r2SCAN+U predicts that Cu3(AsO4)2 [P-1] has an elastic shear modulus of 42 GPa and an E-modulus of 106 GPa.

DFT-r2SCAN gives KPaAs₂ [R3̄m, no. 166] an elastic shear modulus of 25 GPa and an E-modulus of 63 GPa.

DFT-r2SCAN predicts that Sc₅SbTe₅ [C2/m, no. 12] has an elastic shear modulus of 36 GPa and an E-modulus of 90 GPa.

DFT-r2SCAN gives ZnGaAsS [R3m, no. 160] an elastic shear modulus of 42 GPa and an E-modulus of 106 GPa.

DFT-r2SCAN gives HfNi₂B₂ [I4/mmm, no. 139] an elastic shear modulus of 158 GPa and an E-modulus of 392 GPa.

DFT-r2SCAN gives CaZnPb [P6₃/mmc, no. 194] an elastic shear modulus of 29 GPa and an E-modulus of 70 GPa.

DFT-r2SCAN gives YMnB [P4/nmm, no. 129] an elastic shear modulus of 53 GPa and an E-modulus of 130 GPa.

DFT-r2SCAN predicts that Zr₂Ta₃Ge₄ [Pnma, no. 62] has an elastic shear modulus of 96 GPa and an E-modulus of 244 GPa.

DFT-r2SCAN predicts that La₃FeInS₇ [P6₃, no. 173] has an elastic shear modulus of 25 GPa and an E-modulus of 65 GPa.

DFT-r2SCAN predicts that spinel cobalt(II) chromite [Fd3̄m, no. 227] has an elastic shear modulus of 83 GPa and an E-modulus of 218 GPa.

DFT-r2SCAN predicts that La₂PbH₂ [I4/mmm, no. 139] has an elastic shear modulus of 27 GPa and an E-modulus of 69 GPa.

r2SCAN+U predicts that Ba₃Ti₄O₉ [C2, no. 5] has an elastic shear modulus of 61 GPa and an E-modulus of 158 GPa.

DFT-r2SCAN gives MnCoP₂ [Pmc2₁, no. 26] an elastic shear modulus of 127 GPa and an E-modulus of 303 GPa.

DFT-r2SCAN gives Fe7Al12 [P-1] an elastic shear modulus of 74 GPa and an E-modulus of 186 GPa.

DFT-PBEsol gives Ti₃Co₂Ga₃ [P6₃/mcm, no. 193] an elastic shear modulus of 51 GPa and an E-modulus of 137 GPa.

r2SCAN+U gives Cr-jarosite KCr₃(SO₄)₂(OH)₆ an elastic shear modulus of 43 GPa and an E-modulus of 104 GPa.